r²SCAN+rVV10 run on wurtzite-phase Al0.67Sc0.33N(0001) layer between two molybdenum (110) contacts held at the same potential, 8 cation planes thick, ordered alloy with zigzag chains of the rarer cation, bcc Mo strained to fit the film, abrupt single-domain model, with 1 N removed and 1 O added for each outermost cation at its top interface, polarized away from the top interface, at the interface that the polarization points toward (remark: not checked against measurements) finished: areal density of contacts from the film's N to the electrode's Mo = 1.2 per nm², shortest length of contacts from the film's N to the electrode's Mo = 2.62 Å, mean length of contacts from the film's N to the electrode's Mo = 2.62 Å, areal density of contacts from the film's Al to the electrode's Mo = 19.3 per nm², shortest length of contacts from the film's Al to the electrode's Mo = 2.74 Å, mean length of contacts from the film's Al to the electrode's Mo = 2.99 Å